{"compound": "CoNi3Si8", "space_group": "Cmmm", "system": "neutral Ni vacancy (site 1 of 2), 24-atom cell, from the pure elements", "method": "SevenNet-0 (machine-learned potential)", "formation energy E_f [eV]": 2.04}
{"compound": "β-Li2SO4", "space_group": "P21/c", "system": "(001) surface, 8.0 Å film", "method": "PBE+D3(BJ)", "γ_surf [J/m2]": 0.48}
{"compound": "NiRuSi4", "space_group": "P4/mmm", "method": "PBEsol", "elastic stiffness constant C33 [GPa]": 228.5, "elastic stiffness constant C44 [GPa]": 72.07, "Poisson's ratio (Hill)": 0.369, "longitudinal wave velocity of the polycrystalline aggregate [km/s]": 6.577, "isotropic aggregate V_S [km/s]": 2.997, "Debye temperature Θ_D from the average sound velocity [K]": 418.5}
{"compound": "AlOCl", "space_group": "Pmmn", "system": "nanosheet, 3 layers", "method": "HSE06@PBE", "E_vac − E_CBM [eV]": 1.41}
{"compound": "Zr3CN", "space_group": "R3c", "system": "S substitutional on C, 25% S", "method": "SCAN", "density of electronic states g(E) within roughly 0.4 eV on either side of the Fermi level [states/eV per atom]": 0.515}
{"compound": "marcasite-type RuSb2", "system": "Cu substitutional on Ru, 1 in 8", "method": "PBEsol", "remark": "doubtful", "M_tot per cell [Bohr magnetons]": 0.000, "largest local spin magnetic moment μ_spin [Bohr magnetons]": 0.000}
{"compound": "cubic GaP", "method": "GW (G₀W₀@PBE)", "calculated band gap [eV]": 1.99, "experiment": "band gap = 2.27 eV (zincblende, 300 K, indirect)"}
{"compound": "orthorhombic NiGe", "space_group": "Pnma", "system": "(010) surface, 5.1 Å film", "method": "PBEsol", "avg. NN distance r_NN [Å]": 2.305, "distance between the top and bottom atomic planes of the slab [Å]": 3.313, "closest atom–atom distance [Å]": 2.301}
{"compound": "(100)-oriented Al2ScLaO6 surface", "space_group": "Imm2", "system": "5.3 Å film", "method": "LDA", "remark": "doubtful: the cells may differ in a second way, such as a distortion that only some of them made, so their differences needn't come from the stated change", "E_vac − E_CBM [eV]": 2.15}
{"compound": "In4SbAs3", "space_group": "Cm", "method": "optB88-vdW", "V/N [Å³ per atom]": 31.7}
{"compound": "Nb2Hf3C5", "space_group": "C2/m", "system": "neutral Nb-site vacancy, 30-atom cell", "method": "r2SCAN", "average nearest-neighbor outward relaxation at the defect site [Å]": 0.103, "max. displacement of host atoms [Å]": 0.109}
{"compound": "B20 NiSi", "space_group": "P213", "system": "neutral Si vacancy, 32-atom cell", "method": "PBEsol", "average nearest-neighbor outward relaxation at the defect site [Å]": 0.069, "max. displacement of host atoms [Å]": 0.109}